Computed values

α-quartz SiO₂(10-10) with 7.6 vicinal silanols per nm², band of the Si-O stretch of OH bonded to Si (the higher in wavenumber of 2 such; 3 modes per cell) at the reacting site before the step O-H* + HfCl4 → O-HfCl3* + HCl, in-plane cell area of 1.3 nm² by PBEsol → mean length of the stretching bonds 1.626 Å